Formula	Space group	System	Method	Remark	295 K Hall concentration (unsigned, from the mean Hall coefficient) [×10²² cm⁻³]	Hall mobility μ_H at 295 K per nanometer of mean free path [cm²/Vs]
YPdSi	Pmmn, no. 59	r2SCAN structure, axes a < c < b	PBEsol + Boltzmann transport with a constant mean free path	the same calculation in r2SCAN missed its lab check; so anisotropic that a polycrystal's value can lie far from the mean	1.53	1.62
B2 YCd	Pm-3m	r2SCAN structure	r²SCAN + Boltzmann transport with a constant mean free path	this method missed its lab check	3.94	1.23